## adsorbed WF<sub>6</sub> on fluorinated bixbyite-phase Y<sub>2</sub>O<sub>3</sub>(111) with a bridging F density of 3.1 nm⁻², 0.52 intact molecules per nm²
r²SCAN+rVV10 results
adsorbate charge state from Bader charge analysis (net charge, electron gain negative): -0.56 e
E<sub>vac</sub>(after adsorption) − E<sub>vac</sub>(before adsorption): 0.58 eV

## acetone adsorbed on amorphous SiO2 with 2.1 OSiMe3 and 2.1 OH per nm², 0.69 intact molecules per nm²
r²SCAN+rVV10 results
remark: distant slab atoms move, so it may depend on the cell's size; one small patch, and a learned potential made the glass; the surface is metastable, as it has a lower form; at best metastable, as a reacted form is lower in r2SCAN+rVV10
adsorbate charge state from Bader charge analysis (net charge, electron gain negative): 0.04 e
E<sub>vac</sub>(after adsorption) − E<sub>vac</sub>(before adsorption): -0.34 eV

## Co(CO) on the Co/Si-terminated (100) surface of CoSi at an initial SiCl coverage of 8.5 nm⁻², 1.17 nm² of surface per periodic cell
rev-vdW-DF2 results
remark: the layer rearranges into a higher form than its reference, and a lower one may exist; the search may have missed a lower arrangement of the layer
sum of net atomic Bader charges over the adsorbate: -0.61 e
work function shift upon adsorption: -0.12 eV
highest harmonic vibrational frequency of the adsorbate: 1980 cm-1

## CH<sub>2</sub>NH<sub>2</sub> adsorbed on the N/Ti-terminated TiN(100) surface
rev-vdW-DF2 results
sum of net atomic Bader charges over the adsorbate: -0.48 e
Δφ on adsorption at 1.07 nm² per adsorbate: -0.16 eV
highest harmonic vibrational frequency of the adsorbate: 3419 cm-1

## RhHCl<sub>2</sub> adsorbate on Rh(111)
rev-vdW-DF2 results
sum of net atomic Bader charges over the adsorbate: -0.55 e
Δφ on adsorption at 1.01 nm² per adsorbate: -0.12 eV
highest harmonic vibrational frequency of the adsorbate: 951 cm-1

## acetone adsorbed on bare Co(0001), 1.19 intact molecules per nm²
r²SCAN+rVV10 results
adsorbate charge state from Bader charge analysis (net charge, electron gain negative): -0.56 e
Δφ upon adsorption: -0.95 eV
adsorbate spin magnetic moment from Hirshfeld partitioning (absolute value): 0.11 μB

## CH<sub>3</sub>CH<sub>2</sub>CHC bound to the silicon-terminated (10-11) face of hexagonal-phase MoSi<sub>2</sub>
rev-vdW-DF2 results
sum of net atomic Bader charges over the adsorbate: -1.45 e
Δφ on adsorption at 1.07 nm² per adsorbate: -0.49 eV
highest harmonic vibrational frequency of the adsorbate: 3014 cm-1

## NO adsorbed on bare NiSi(010), in the setting Pnma, whose b is the shortest axis, coverage 0.89 per nm², intact
r²SCAN+rVV10 results
remark: the thin slab distorts; the surface is metastable, as it has a lower form; at best metastable, as a reacted form is lower in r2SCAN+rVV10
adsorbate charge state from Bader charge analysis (net charge, electron gain negative): -1.98 e
Δφ upon adsorption: 0.21 eV
adsorbate spin magnetic moment from Hirshfeld partitioning (absolute value): 0.00 μB

## CCC(C)CCHC(C)O adsorbate on Ru(10-11)
rev-vdW-DF2 results
sum of net atomic Bader charges over the adsorbate: -2.09 e
Δφ on adsorption at 0.93 nm² per adsorbate: 0.51 eV
highest harmonic vibrational frequency of the adsorbate: 3042 cm-1

## CH2CC adsorbed on Si-terminated CoSi2(111)
rev-vdW-DF2 results
sum of net atomic Bader charges over the adsorbate: -1.41 e
Δφ on adsorption at 1.12 nm² per adsorbate: -0.34 eV
highest harmonic vibrational frequency of the adsorbate: 3032 cm-1

## hexafluoroacetylacetone (enol) adsorbed on fluorinated monoclinic HfO2(-111), with 18.3 F per nm², 0.76 intact molecules per nm²
r²SCAN+rVV10 results
remark: the surface is metastable, as it has a lower form; a bond of the surface opens
adsorbate charge state from Bader charge analysis (net charge, electron gain negative): 0.07 e
E<sub>vac</sub>(after adsorption) − E<sub>vac</sub>(before adsorption): -0.57 eV

## HNMe2 adsorbed on a free monolayer of h-BN, coverage 0.74 per nm², intact
r²SCAN+rVV10 results
adsorbate charge state from Bader charge analysis (net charge, electron gain negative): 0.02 e
E<sub>vac</sub>(after adsorption) − E<sub>vac</sub>(before adsorption): -0.33 eV

## Rh(CH<sub>3</sub>NC(CH<sub>3</sub>)NCH<sub>2</sub>) on the Al/Rh-terminated RhAl(110) surface
rev-vdW-DF2 results
sum of net atomic Bader charges over the adsorbate: -1.49 e
Δφ on adsorption at 1.01 nm² per adsorbate: -1.30 eV
highest harmonic vibrational frequency of the adsorbate: 3060 cm-1

## CF2 adsorbed on a free monolayer of WS2, coverage 0.72 per nm², intact
r²SCAN+rVV10 results
adsorbate charge state from Bader charge analysis (net charge, electron gain negative): -0.02 e
E<sub>vac</sub>(after adsorption) − E<sub>vac</sub>(before adsorption): -0.06 eV

## C<sub>2</sub>H<sub>5</sub> adsorbate on Mo(111)
rev-vdW-DF2 results
sum of net atomic Bader charges over the adsorbate: -0.52 e
Δφ on adsorption at 1.2 nm² per adsorbate: -0.29 eV
highest harmonic vibrational frequency of the adsorbate: 2921 cm-1

## N<sub>2</sub> on hydroxylated h-La<sub>2</sub>O<sub>3</sub>(0001) (10.0 OH/nm²), 0.83 intact molecules per nm²
r²SCAN+rVV10 results
remark: one of several forms of this termination; the surface is metastable, as it has a lower form
adsorbate charge state from Bader charge analysis (net charge, electron gain negative): -0.03 e
E<sub>vac</sub>(after adsorption) − E<sub>vac</sub>(before adsorption): 0.01 eV